Calculated properties

Cd substituting for Zn in cubic perovskite RbZnF3 (space group Pm-3m) (1 in 8) was studied in PW91, where its substitution energy equals 0.77 eV.

Within PBEsol, a film with its surfaces parallel to the (100) planes of VReSi4 (t_film ≈ 8 Å, surface ∥ parent {001}_tet) is found to have a DOS near E_F (about ±0.2 eV) of 0.675 states/eV per atom.

Zr2Rh (space group I4/mcm) was studied in WC (remark: doubtful: it includes the strain energy of another functional's geometry), where its ΔE_f equals -0.57 eV per atom.

An Al(Mg) center in MgZn2O3 (space group P-3m1) (biaxially strained by +3% in the (0001) plane ({111} in cubic notation), substituted fraction 1/4) was studied in PBEsol, where its substitution energy equals 0.93 eV.